DFT results

formula	space group	system	functional	result
rutile TiO2	P42/mnm	Ce on Ti's site	r2SCAN meta-GGA	net atomic charge of Ce from Bader analysis, defect charge state +2 2.40 e; net atomic charge of Ce from Bader analysis, defect charge state 0 2.42 e
baddeleyite (zirconium dioxide)	-	cerium substitutional on zirconium	r2SCAN meta-GGA	net atomic charge of Ce from Bader analysis, defect charge state +2 2.40 e; net atomic charge of Ce from Bader analysis, defect charge state 0 2.41 e; net atomic charge of Ce from Bader analysis, defect charge state -1 2.13 e